Simulation summary

[PBE] rhombohedral lithium niobate [R3c], (11-20) face, 5.2 Å thick film: surface energy γ = 0.75 J m⁻²
[LDA] orthorhombic Mo2NbTi [Imm2], (010) face, 8.8 Å thick film (remark: doubtful: it includes the strain energy of another functional's geometry): surface energy γ = 2.75 J m⁻²
[PBEsol] wurtzite aluminum arsenide, (11-20) face, 8.0 Å thick film: surface energy γ = 0.73 J m⁻²
[PBE] trigonal AlGaInAs3 [P3m1], (11-20) face, 6.2 Å thick film: surface energy γ = 0.57 J m⁻²
[PET-OMAD-S (machine-learned potential)] rhombohedral cadmium tin arsenide (CdSnAs2) [R-3m], (11-20) face, 8.0 Å thick film: surface energy γ = 0.58 J m⁻²
[PBE] trigonal GaSc2N3 [P-3m1], (10-10) face, 5.4 Å thick film (remark: doubtful: it includes the strain energy of another functional's geometry): surface energy γ = 1.98 J m⁻²
[optB88-vdW] C54-titanium disilicide, (100) face, 6.0 Å thick film (remark: doubtful: it includes the strain energy of another functional's geometry): surface energy γ = 2.15 J m⁻²
[PET-MAD-S 1.6 (machine-learned potential)] FeSi-type ruthenium monosilicide, (001) face, 7.1 Å thick film: surface energy γ = 2.34 J m⁻²
[PBEsol] hexagonal close-packed ruthenium, (0001) face, 12.9 Å thick film: surface energy γ = 3.02 J m⁻²
[PBEsol] AlB2-type HfB2 [P6/mmm], (11-20) surface, 10.9 Å film: surface energy γ = 4.02 J m⁻²
[PBEsol] tetragonal NiCoFe2 [P4/mmm], (110) face, 8.1 Å thick film (remark: doubtful: the cells may differ in a second way, such as a distortion that only some of them made, so their differences needn't come from the stated change): surface energy γ = 2.24 J m⁻²
[SevenNet-0 (machine-learned potential)] AgPd2AuSn2 [P-3m1], (10-10) surface, 12.1 Å film (remark: doubtful: the cells may differ in a second way, such as a distortion that only some of them made, so their differences needn't come from the stated change): surface energy γ = 0.50 J m⁻²
[SevenNet-l3i5 (machine-learned potential)] orthorhombic Ga2InAs3 [Imm2], (100) face, 4.1 Å thick film: surface energy γ = 0.42 J m⁻²
[r²SCAN] Ta3Ge4Si2 [C2], (001) surface, 6.7 Å film (remark: doubtful: it includes the strain energy of another functional's geometry): surface energy γ = 2.18 J m⁻²
[SCC-DFTB (tight binding)] hcp Ag [P63/mmc], (0001) surface, 12.1 Å film: surface energy γ = 1.09 J m⁻²; vs measured: Ag (Fm-3m): mean surface energy 1.14 J/m² (crystal-vapor)
[PET-OMat-S (machine-learned potential)] Fe2Ni [I4/mmm], (110) surface, 7.0 Å film: surface energy γ = 2.48 J m⁻²
[RPBE] NiZnGaBi [P3m1], (11-20) surface, 6.1 Å film (remark: doubtful: it includes the strain energy of another functional's geometry): surface energy γ = 0.50 J m⁻²
[r2SCAN+SOC] silver subfluoride (Ag2F), (11-20) face, 6.1 Å thick film (remark: doubtful: it includes the strain energy of another functional's geometry): surface energy γ = 0.81 J m⁻²
[r²SCAN] monoclinic Zn2Hg3SeTe4 [Cm], (010) face, 9.0 Å thick film (remark: doubtful: it includes the strain energy of another functional's geometry): surface energy γ = 0.19 J m⁻²
[rSCAN] alpha-gallium oxide [R-3c], (0001) face, 13.5 Å thick film (remark: doubtful: it includes the strain energy of another functional's geometry): surface energy γ = 1.27 J m⁻²
[PBE+D3(BJ)] In2GaPSb2 [Imm2], (010) surface, 13.3 Å film: surface energy γ = 0.57 J m⁻²
[vdW-DF] sanmartinite (zinc tungstate), (001) face, 5.0 Å thick film: surface energy γ = 0.64 J m⁻²
[r²SCAN] Os [P63/mmc], (10-10) surface, 11.8 Å film (remark: doubtful: it includes the strain energy of another functional's geometry): surface energy γ = 3.68 J m⁻²
[MS2] CuPt-ordered Ga0.5Al0.5As [R3m], (11-20) face, 8.1 Å thick film (remark: doubtful: it includes the strain energy of another functional's geometry): surface energy γ = 0.78 J m⁻²